First-principles data

We ran r2SCAN+rVV10 on La4SiSbSe2 (P2/m) and found that its elastic constant (C44) is 52.8 GPa, its elastic constant (C55) is 51.7 GPa, its elastic constant (C66) is 39.1 GPa, its elastic constant (C15) is -21.5 GPa, its elastic constant (C25) is 19.1 GPa and its elastic constant (C35) is 0.2 GPa.

We ran r2SCAN+U+rVV10 on KTiCl3 (P1) and found that its elastic constant (C11) is 38.9 GPa, its elastic constant (C12) is 10.3 GPa, its elastic constant (C13) is 10.2 GPa, its elastic constant (C22) is 25.9 GPa, its elastic constant (C23) is 11.3 GPa and its elastic constant (C33) is 24.5 GPa.

When Ti2ZnSb3 (P-4m2) is calculated with r2SCAN, the elastic constant (C11) is 167 GPa, the elastic constant (C12) is 64.4 GPa, the elastic constant (C13) is 51.2 GPa, the elastic constant (C33) is 174 GPa, the elastic constant (C44) is 51.3 GPa and the elastic constant (C66) is 89.3 GPa.

When AgHfO(PO4) (C2/c) is calculated with r2SCAN, the elastic constant (C44) is 7.6 GPa, the elastic constant (C55) is 86.1 GPa, the elastic constant (C66) is 39.4 GPa, the elastic constant (C15) is 29.8 GPa, the elastic constant (C25) is -0.1 GPa and the elastic constant (C35) is -27.0 GPa.

When CaMg9Al3 (C2/m) is calculated with r2SCAN, the elastic constant (C46) is -0.1 GPa.

When SrPtAl3 (I4mm) is calculated with r2SCAN, the elastic constant (C11) is 135 GPa, the elastic constant (C12) is 31.7 GPa, the elastic constant (C13) is 66.2 GPa, the elastic constant (C33) is 139 GPa, the elastic constant (C44) is 46.5 GPa and the elastic constant (C66) is 35.1 GPa.

When Fe2Ga3 (P-3m1) is calculated with r2SCAN, the elastic constant (C11) is 192 GPa, the elastic constant (C12) is 85.8 GPa, the elastic constant (C13) is 35.2 GPa, the elastic constant (C33) is 277 GPa, the elastic constant (C44) is 51.1 GPa and the elastic constant (C14) is -12.5 GPa.

When TaRhPd2 (P4/mmm) is calculated with r2SCAN, the elastic constant (C11) is 365 GPa, the elastic constant (C12) is 214 GPa, the elastic constant (C13) is 176 GPa, the elastic constant (C33) is 368 GPa, the elastic constant (C44) is 139 GPa and the elastic constant (C66) is 163 GPa.